We ran transition-state theory on optB88-vdW//r²SCAN+rVV10 (no better than guessing on published processes) on the initial uptake of bis(cyclopentadienyl)cobalt after the inhibitor aniline (100 Pa; a layer with a one-molecule gap in each cell wherever it stays) on Co(0001) (clean) vs. a-SiO2 (4.1 OH nm⁻²) (10 Pa precursor partial pressure) (remark: r2SCAN+rVV10 missed its lab check on sticking probabilities; first steps on ideal surfaces, not a film's selectivity; one patch of a glass that a learned potential made; the slab has a lower form; this approach missed its lab check on selectivity; uptake on Co(0001) is rough) and found that its log10[uptake rate on Co(0001) / uptake rate on SiO2] at 150 °C is 7.1, its log10[uptake rate on Co(0001) / uptake rate on SiO2] at 250 °C is 5.6 and its log10[uptake rate on Co(0001) / uptake rate on SiO2] at 350 °C is 4.6.